Simulation summary

| compound | space group | case | theory | remark | lattice strain perpendicular to the (100) planes [%] |
|---|---|---|---|---|---|
| Mg2CdSc6In3 | C2/m | +2.4% biaxial strain in the (100) plane | DFT (r2SCAN) | - | -2.559 |
| MnAlF$_{5}$ | No. 71 | +2.4% biaxial strain parallel to (100) | hybrid DFT (HSE06) | - | -1.075 |
| AlGaTe$_{3}$ | No. 9 | +2% biaxial strain parallel to (100) | hybrid DFT (HSE06) | doubtful | -0.678 |
| CaMg2Ag2 | I4/mmm | -1% biaxial strain in the (100) plane | DFT (r2SCAN) | doubtful: the k-mesh, or the interpolation on it, may be too coarse | 1.406 |
| ε-Bi2O3 | Pccn | +1.5% biaxial strain in the (100) plane | DFT (r2SCAN) | - | -1.728 |